{"compound": "NbTiSc2O7", "space_group": "Cm", "method": "DFT-r2SCAN", "mean distance d_avg of the 5 nearest atoms from the Ti site [angstrom]": 1.950}